formula, case, method, remark, result
an O vacancy in a stack of amorphous HfO2 between Ru(0001) electrodes, "7.5 Å from the electrode's outer plane at interface 1, in the amorphous HfO2, at a site bonded to 3 Hf, 10.5×10¹³ per cm²", r2SCAN, one site in one model; the defect moves or rebonds away from this site, formal charge state of the defect at the electrode's EF 2 e; Bader electrons gained by the electrode from the defect 0.76; smallest Hf-Hf separation across the vacancy 3.60 Å
O vacancy in an m-HfO₂(010) stack contacted on both sides by TiN(001) electrodes, "monoclinic HfO₂ region, 9.9 Å away from the last atomic plane of the electrode at interface 2, bonded to 3×Hf, 9.4×10¹³ cm⁻²", HSE06, one site in one model, formal charge state of the defect at the electrode's EF 0.00 e; Bader electrons gained by the electrode from the defect 0.00; smallest Hf-Hf separation across the vacancy 3.28 Å
an O vacancy in a stack of amorphous HfO2 between TaN(001) electrodes, "7.2 Å from the electrode's outer plane at interface 2, in the amorphous HfO2, at a site bonded to 3 Hf, 8.0×10¹³ per cm²", HSE06, one site in one model, formal charge state of the defect at the electrode's EF 0.00 e; Bader electrons gained by the electrode from the defect -0.01; smallest Hf-Hf separation across the vacancy 3.20 Å
La in place of Hf in a stack of (010) monoclinic HfO₂ between (111) Pt electrodes, "monoclinic HfO₂ region, 10.5 Å away from the last atomic plane of the electrode at interface 2, bonded to 7×O, 9.4×10¹³ cm⁻²", LAK, one site in one model; run without spin, formal charge state of the defect at the electrode's EF -1 e; Bader electrons gained by the electrode from the defect -0.39; Bader charge of the La atom 2.17 e
Al on Zr's site in a stack of orthorhombic Hf0.5Zr0.5O2 between W(001) electrodes with 6.0 more O per nm², "in Hf₀.₅Zr₀.₅O₂ (orthorhombic), d = 8.1 Å from the electrode surface plane at interface 1, site coordinated to 7 O, 7.5×10¹³ defects per cm²", LAK, one site in one model, formal charge state of the defect at the electrode's EF -1 e; Bader electrons gained by the electrode from the defect -0.38; Bader charge of the Al atom 2.60 e
"interstitial O in a stack of amorphous SiO₂ sandwiched between Ru(0001) electrodes, with an excess of 1.1 O per nm²", "9.4 Å from the electrode's outer plane at interface 1, in the amorphous SiO₂, 10.5×10¹³ per cm²", HSE06, one site in one model; includes a false magnetism of the electrode, "formal charge state of the defect at the electrode's EF -1 e; Bader electrons gained by the electrode from the defect -0.59; shortest bond length of the O atom, to Si 1.58 Å; Bader charge of the O atom -1.65 e"
"ruthenium-electrode stack, Ru(0001)/a-Al₂O₃/Ru(0001), with one oxygen vacancy", "in a-Al₂O₃, 5.4 Å from the outermost atomic plane of the electrode at interface 1, coordinated by 3 Al, 10.5×10¹³ cm⁻²", HSE06, one site in one model; only metastable here; another charge is nearly as low; includes a false magnetism of the electrode, formal charge state of the defect at the electrode's EF 1 e; Bader electrons gained by the electrode from the defect 0.46; smallest Al-Al separation across the vacancy 2.99 Å
interstitial H in a TiN(001)/m-ZrO₂(010)/TiN(001) stack with an excess of 5.5 O per nm², "in monoclinic ZrO₂, 7.6 Å from the outermost electrode plane at interface 1, 9.2×10¹³ cm⁻²", HSE06, one site in one model, "formal charge state of the defect at the electrode's EF 1 e; Bader electrons gained by the electrode from the defect 0.39; shortest bond length of the H atom, to O 0.960 Å; Bader charge of the H atom 0.59 e"
an O vacancy in a stack of amorphous Al2O3 between TiN(001) electrodes with 5.2 more O per nm², "7.6 Å from the electrode's outer plane at interface 1, in the amorphous Al2O3, at a site bonded to 3 Al, 8.6×10¹³ per cm²", HSE06, one site in one model; includes another atom's leaving its site, formal charge state of the defect at the electrode's EF 2 e; Bader electrons gained by the electrode from the defect 0.79; smallest Al-Al separation across the vacancy 5.32 Å
an O vacancy in a stack of monoclinic HfO2(010) between Mo(110) electrodes with 5.6 more O per nm², "6.9 Å from the electrode's outer plane at interface 2, in the monoclinic HfO2, at a site bonded to 4 Hf, 9.4×10¹³ per cm²", r2SCAN, one site in one model, formal charge state of the defect at the electrode's EF 0.00 e; Bader electrons gained by the electrode from the defect 0.00; smallest Hf-Hf separation across the vacancy 3.36 Å
H_i in a supercell of m-HfO₂(001) between TaC(001) electrode slabs, "in monoclinic HfO₂, 9.1 Å from the outermost electrode plane at interface 1, 7.5×10¹³ cm⁻²", HSE06, one site in one model, "formal charge state of the defect at the electrode's EF -1 e; Bader electrons gained by the electrode from the defect -0.36; shortest bond length of the H atom, to Hf 1.95 Å; Bader charge of the H atom -0.53 e"
O vacancy in a stack of amorphous HfO2 and amorphous SiO2 between TiN(001) electrodes with 1.7 more O per nm², "9.0 Å from the electrode's outer plane at interface 2 (with the amorphous SiO2) and 1.8 Å from the boundary between the oxides, in the amorphous SiO2, at a site bonded to 2 Si, 8.6×10¹³ per cm²", LAK, one site in one model; only metastable here, formal charge state of the defect at the electrode's EF 0.00 e; Bader electrons gained by the electrode from the defect 0.00
La_Hf in the W(110)/a-HfO₂/W(110) stack with 6.2 excess O per nm², "in a-HfO₂, 9.1 Å from the outermost atomic plane of the electrode at interface 2, coordinated by 7 O, 8.8×10¹³ cm⁻²", HSE06, one site in one model, "formal charge state of the defect at the electrode's EF -1 e; Bader electrons gained by the electrode from the defect -0.37; shortest bond length of the La atom, to O 2.27 Å; Bader charge of the La atom 2.19 e"